{"compound": "amorphous HfO2 with 6.7 OH/nm²", "system": "reaction O-H* + HfCl4 → O-HfCl3* + HCl at a full inhibitor layer of hexafluoroacetylacetone (enol) (bound by Hhfac + OH* → C5HO2F6* + H2O; 2.5 per nm²), less one molecule per cell,, 1.19 nm² surface unit cell, gas-phase pressure of 10 Pa", "method": "transition-state theory on ωB97M-V//r2SCAN+rVV10", "remark": "not checked against measurements; one patch of a glass that a learned potential made; the reference layer relaxed to a lower form; with estimated vibrations", "kB T² d ln k/dT for the reaction from the adsorbed state at 250 °C [eV]": 0.80, "log10 k_fwd (k_fwd in s⁻¹, adsorbed reactant) at 250 °C": 5.4, "log kb (base 10, backward reaction, s⁻¹) at 250 °C": 10.4, "Arrhenius-form activation energy for release of the gaseous product from the surface at 250 °C [eV]": 0.50, "base-10 logarithm of the product desorption rate constant in s⁻¹ at 250 °C": 9.4, "log10 of the reactive sticking coefficient at 250 °C": 0.0}
{"compound": "bare Cu(111)", "system": "reaction C12H28NSi* + H2O → SiMe2(nOct)(NMe2) + OH* at a full inhibitor layer of (dimethylamino)dimethyl(octyl)silane (bound by SiMe2(nOct)(NMe2) → SiC12H28N* + ½ H2; 1.3 per nm²), 1.48 nm² cell, gas at 10 Pa", "method": "transition-state theory on rev-vdW-DF2//r2SCAN+rVV10", "remark": "r2SCAN+rVV10 missed its lab check on layers' densities and losses; crowded by its periodic images", "kB T² d ln k/dT for the reaction from the adsorbed state at 250 °C [eV]": 0.86, "log10 k_fwd (k_fwd in s⁻¹, adsorbed reactant) at 250 °C": 2.8, "log kb (base 10, backward reaction, s⁻¹) at 250 °C": 0.4, "log10 of the reactive sticking coefficient at 250 °C": -9.7}